Simulation summary

compound & system & theory & Wiberg bond order from Ru to the ligand's sulfuryl O & minimum ruthenium–water Wiberg bond index & highest WBI among the Ru–H2O bonds \\
\hline
[Ru(HSO₄)(H₂O)₅]²⁺ complex in water & octahedral, doublet, ligand bound by 1 sulfuryl O, protonated at sulfuryl O; ligand, in any protonation state: sulfate & ωB97M-V/SMD//B3LYP-D4 with no outer waters & 0.46 & 0.34 & 0.42 \\